Computed values

1. orthorhombic Sn₂SiGeO₈ in Pmmm: SevenNet-0+D3(BJ) (machine-learned potential) ΔEf -1.88 eV atom⁻¹